Simulation summary

Calculations on the (0001) facet of LiTlBaMgCrO4(PO4)2 (space group P-3, trigonal) (without spin polarization) with r2SCAN+rVV10 yield an E_vac − E_VBM of 9.21 eV.
With DFT (r2SCAN), we obtain for the (201) facet of Ca2Zr3O8 (space group P-1, triclinic) an E_vac − E_VBM of 6.12 eV.
Calculations on the (010) surface of SrBeGeO4 (space group Cc) with DFT (r2SCAN) yield an E_vac − E_VBM of 5.18 eV.
Calculations on the (001) facet of Sc2Nb2F13 (space group P-1, triclinic) with DFT (r2SCAN) yield an E_vac − E_VBM of 4.66 eV.
With r2SCAN+rVV10, we obtain for the (10-1) facet of HfTi2O6 (space group C2/m, monoclinic) an E_vac − E_VBM of 7.25 eV.
Calculations on the (001) facet of K2HfO3 (space group Immm, orthorhombic) with r2SCAN+rVV10 yield an E_vac − E_VBM of 0.94 eV.
Calculations on the (0001) facet of Sr2CaF6 (space group P3112, trigonal) with r2SCAN+rVV10 yield an E_vac − E_VBM of 8.21 eV.
Calculations on the (010) facet of Cu(NO3)2 (space group Cmc21, orthorhombic) with r2SCAN+U+rVV10 yield an E_vac − E_VBM of 7.87 eV.
With DFT (r2SCAN), we obtain for the (100) facet of SnGe9Si6 (space group F-43m, cubic) an E_vac − E_VBM of 4.83 eV.
With r2SCAN+rVV10, we obtain for the (11-20) facet of ZnBe3Te4 (space group P3m1, trigonal) an E_vac − E_VBM of 5.43 eV.
With DFT (r2SCAN), we obtain for the (101) surface of Li2SrBr4 (space group Imma) an E_vac − E_VBM of 6.75 eV.
Calculations on the (110) facet of Mg26AlSbSe26 (space group F-43m, cubic) with DFT (r2SCAN) yield an E_vac − E_VBM of 5.05 eV.
Calculations on the (101) facet of Bi2In4S9 (space group P21/m, monoclinic) with r2SCAN+rVV10 yield an E_vac − E_VBM of 5.41 eV.
With r2SCAN+rVV10, we obtain for the (0001) facet of RbSbO3 (space group P6322, hexagonal) an E_vac − E_VBM of 3.85 eV.
With r2SCAN+rVV10, we obtain for the (010) facet of AcTaO4 (space group P2/c, monoclinic) an E_vac − E_VBM of 6.54 eV.
Calculations on the (100) surface of ZnSc4Hf(AsO4)6 (space group Imm2) with DFT (r2SCAN) yield an E_vac − E_VBM of 7.83 eV.